First-principles data

We ran DFT (PBE) on Cd1 In2 Y1 (P4/mmm, no. 123) and found that its ΔE$_f$ is -0.4 eV/atom. As measured, Al1 Cu3 (phase not stated) has a formation enthalpy of -16.8 kcal/mol (298 K). When Al1 Cu3 (I4/mmm, no. 139) is calculated with DFT (r2SCAN), the ΔE$_f$ is -0.2 eV/atom. We ran HSE06+D3 on Al2 Hg1 S4 (I-4, no. 82) and found that its ΔE$_f$ is -1.0 eV/atom. We ran DFT (r2SCAN) on Al4 La1 Sc3 (P4/mmm, no. 123) and found that its ΔE$_f$ is -0.4 eV/atom. We ran DFT (r2SCAN) on NaTmHg4Tl2 (Amm2) and found that its ΔE$_f$ is -0.2 eV/atom. When tetragonal LiYO2 (I41/amd) is calculated with r²SCAN+rVV10, the ΔE$_f$ is -3.2 eV/atom. We ran DFT (r2SCAN) on Cd3 In1 (Pm-3m, no. 221) and found that its ΔE$_f$ is 0.0 eV/atom. We ran optB86b-vdW on Ca3 I6 Sb2 (R-3m, no. 166) and found that its ΔE$_f$ is -1.3 eV/atom. We ran r²SCAN+rVV10 on Cs1 I3 Ti1 (I4/mcm, no. 140) and found that its ΔE$_f$ is -1.2 eV/atom. We ran r²SCAN+rVV10 on rhombohedral Cu$_9$S$_5$ and found that its ΔE$_f$ is -0.2 eV/atom. When Ir3 Th1 (Pm-3m, no. 221) is calculated with DFT (r2SCAN), the ΔE$_f$ is -0.6 eV/atom. When B1 Ir1 Lu1 Ni1 (P1, no. 1) is calculated with DFT (r2SCAN), the ΔE$_f$ is -0.7 eV/atom. We ran r²SCAN+rVV10 on O6 Rb1 Te2 Tl1 (R3m, no. 160) and found that its ΔE$_f$ is -1.1 eV/atom. We ran r²SCAN+rVV10 on Be2 Cl6 Zn1 (Ibam, no. 72) and found that its ΔE$_f$ is -1.6 eV/atom. When RaThN2 (P63/mmc) is calculated with DFT (r2SCAN), the ΔE$_f$ is -1.3 eV/atom. When Br1 I2 Rb2 Tl1 (P-3m1, no. 164) is calculated with DFT (r2SCAN), the ΔE$_f$ is -1.5 eV/atom. We ran DFT (r2SCAN) on Ge1 Li1 Mg1 Na1 O4 (Pc, no. 7) and found that its ΔE$_f$ is -2.3 eV/atom. We ran DFT (r2SCAN) on CaCu2S2 (P-3m1) and found that its ΔE$_f$ is -1.1 eV/atom. When F1 O7 Ta3 (Pmmn, no. 59) is calculated with r²SCAN+rVV10, the ΔE$_f$ is -3.2 eV/atom. We ran r²SCAN+rVV10 on Cu1 Na1 O1 (I4/mmm, no. 139) and found that its ΔE$_f$ is -1.1 eV/atom. When Ti3H4Se8 (P-1) is calculated with r²SCAN+D4, the ΔE$_f$ is -0.8 eV/atom. When GaAlSe2 (P-3m1) is calculated with r²SCAN+D4, the ΔE$_f$ is -0.7 eV/atom. When ZnSiO3 (C2/c) is measured, the formation enthalpy is -1262 kJ/mol, or -2.616 eV/atom (monoclinic, 298 K). We ran r²SCAN+rVV10 on monoclinic ZnSiO$_3$ pyroxene and found that its ΔE$_f$ is -2.5 eV/atom. We ran DFT (r2SCAN) on Mg1 Sc1 Sn1 (I4/mmm, no. 139) and found that its ΔE$_f$ is -0.5 eV/atom.